Calculated properties

Crystal & Space group & Case & Method & Remark & Result \\
\hline
NaHgPO4 & Cmcm & (100) surface, ending in O over NaHgPO2 & DFT-r2SCAN & - & filled surface-state position with respect to the VB maximum 0.21 eV; average surface stress (f$_{xx}$ + f$_{yy}$)/2 (positive in tension) 0.5 N/m \\
monoclinic MgO$_{6}$VY$_{2}$ (010) surface & P2$_{1}$/c & top layer 2 O, then Y & r²SCAN+U & - & filled surface-state position with respect to the VB maximum 0.39 eV; average surface stress (f$_{xx}$ + f$_{yy}$)/2 (positive in tension) 0.6 N/m \\
C7H3AgN2O6 & P2_1/c & (011) surface plane, terminated by O (out of CO2) over O (out of C3O2), N, O, CH, H, CON, C, H, C3O (out of C3O2), CO (out of CO2) and CNH & r²SCAN+rVV10 & - & filled surface-state position with respect to the VB maximum 0.14 eV; average surface stress (f$_{xx}$ + f$_{yy}$)/2 (positive in tension) 0.3 N/m \\
BaAl2Sb2O7 & R32 & (0001) surface, ending in half a plane of Ba over 3 O & DFT-r2SCAN & - & filled surface-state position with respect to the VB maximum 0.11 eV; average surface stress (f$_{xx}$ + f$_{yy}$)/2 (positive in tension) -2.4 N/m \\
tetragonal Ba$_{4}$O$_{10}$Sn$_{3}$ (001) surface & I4/mmm & top layer O, then Ba & DFT-r2SCAN & - & filled surface-state position with respect to the VB maximum 0.11 eV; average surface stress (f$_{xx}$ + f$_{yy}$)/2 (positive in tension) 1.3 N/m \\
monoclinic erbium disilicate (Er$_{2}$Si$_{2}$O$_{7}$) & C2/m & (110)-oriented surface, top layer 2 O, then Er & DFT-r2SCAN & 4f levels left out & filled surface-state position with respect to the VB maximum 0.55 eV; bulk CBM minus lowest unoccupied surface-state energy 0.13 eV; average surface stress (f$_{xx}$ + f$_{yy}$)/2 (positive in tension) 1.8 N/m \\
hexagonal zinc oxide (ZnO) & P6$_{3}$mc & (21$\bar{3}$0)-oriented surface, top layer ZnO, then Zn$_{2}$O$_{2}$ & DFT-r2SCAN & - & filled surface-state position with respect to the VB maximum 0.14 eV; average surface stress (f$_{xx}$ + f$_{yy}$)/2 (positive in tension) -0.6 N/m \\
monoclinic NaO$_{4}$Rb$_{3}$Ti (001) surface & P2$_{1}$/c & top layer Rb, then O, Rb and RbNa & DFT-r2SCAN & - & filled surface-state position with respect to the VB maximum 0.18 eV; average surface stress (f$_{xx}$ + f$_{yy}$)/2 (positive in tension) 0.3 N/m \\
titanite-type CaGe2O5 & C2/c & (110) surface, ending in O over CaGeO & DFT-r2SCAN & - & filled surface-state position with respect to the VB maximum 0.70 eV; average surface stress (f$_{xx}$ + f$_{yy}$)/2 (positive in tension) 2.1 N/m \\
monoclinic B$_{4}$GeO$_{9}$Rb$_{2}$ (100) surface & P2$_{1}$ & top layer O (out of BO), then B, O, O, BO, O, 2 O, BO, B (out of BO) and Rb$_{3}$Ge$_{2}$O$_{2}$ & DFT-r2SCAN & - & filled surface-state position with respect to the VB maximum 1.58 eV; average surface stress (f$_{xx}$ + f$_{yy}$)/2 (positive in tension) -0.2 N/m \\
calcite-type ScBO3 & R-3c & (01-12) surface, ending in half a plane of BO over O & DFT-r2SCAN & - & filled surface-state position with respect to the VB maximum 0.46 eV; average surface stress (f$_{xx}$ + f$_{yy}$)/2 (positive in tension) 1.0 N/m \\
monoclinic lithium azide (LiN$_{3}$) & C2/m & (100)-oriented surface, top layer N, then LiN & DFT-r2SCAN & - & filled surface-state position with respect to the VB maximum 0.11 eV; average surface stress (f$_{xx}$ + f$_{yy}$)/2 (positive in tension) 0.0 N/m \\
gittinsite (CaO$_{7}$Si$_{2}$Zr) & - & (001)-oriented surface, top layer half a plane of O, then Si & DFT-r2SCAN & - & filled surface-state position with respect to the VB maximum 3.20 eV; average surface stress (f$_{xx}$ + f$_{yy}$)/2 (positive in tension) -1.1 N/m \\
cubic MgO$_{6}$Pb$_{2}$Te (111) surface & - & top layer half a plane of Mg, then PbO$_{3}$ & DFT-r2SCAN & - & filled surface-state position with respect to the VB maximum 0.16 eV; average surface stress (f$_{xx}$ + f$_{yy}$)/2 (positive in tension) -1.6 N/m \\
tetragonal barium tritelluride (BaTe$_{3}$) & P$\bar{4}$2$_{1}$m & (201)-oriented surface, top layer half a plane of Ba, then 3 Te & r²SCAN+rVV10 & - & filled surface-state position with respect to the VB maximum 0.13 eV; average surface stress (f$_{xx}$ + f$_{yy}$)/2 (positive in tension) 0.4 N/m \\
rhombohedral magnesium hexafluorogermanate (MgGeF$_{6}$) & R$\bar{3}$ & (10$\bar{1}$1)-oriented surface, top layer half a plane of Mg, then F & DFT-r2SCAN & - & filled surface-state position with respect to the VB maximum 1.11 eV; average surface stress (f$_{xx}$ + f$_{yy}$)/2 (positive in tension) -0.7 N/m \\